crystal & symmetry & case & method & work function [eV] \\
\hline
Hf2NbGa & P4/mmm & (110)-oriented surface, 7.3 Å slab & DFT (r2SCAN) & 4.43 \\